DFT results

(110) chalcopyrite CGSe surface, film thickness 3.9 Å
functional: GGA-PBE
remark: doubtful: it includes the strain energy of another functional's geometry
γ_surf: 0.23 J/m^2